First-principles data

AlN, Sr incorporated on the Al sublattice (SrAl), charge +2, spin 3/2, about Cs symmetry, nucleus: Sr with 5 N at 2.26 to 2.93 Å, part of the defect, 2.3 Å from the atom with the most spin
functional: r2SCAN on HSE06 geometries
remark: the ground state is unsure; rough, as it's sensitive to the k-mesh
⁸⁷Sr quadrupolar coupling constant CQ: -25.2 MHz

tetragonal SrTiO₃ (I4/mcm), Tc incorporated on the Ti sublattice (TcTi), charge +2, spin 1/2, about C1 symmetry, nucleus: Sr with 12 O at 2.65 to 2.87 Å, 3.42 Å from the atom with the most spin
functional: HSE06
remark: some of the distortion may be the host's own
⁸⁷Sr quadrupolar coupling constant CQ: 11.8 MHz
electric field gradient asymmetry parameter: 0.70
local spin population from Voronoi analysis: 0.001 electrons

HfO₂ (Pca2₁), F-Sr pair (FO–SrHf), charge 0, spin 1/2, on the O site with 3 Hf at a mean 2.10 Å, about C1 symmetry, nucleus: Sr with 7 O at 2.31 to 3.04 Å and 1 F at 2.44 Å, part of the defect, 2.33 Å from the atom with the most spin
functional: PBEsol on HSE06 geometries
remark: this charge is never the stable one; the electron may be partly the host's own
⁸⁷Sr quadrupolar coupling constant CQ: -68.5 MHz
local spin population from Voronoi analysis: 0.022 electrons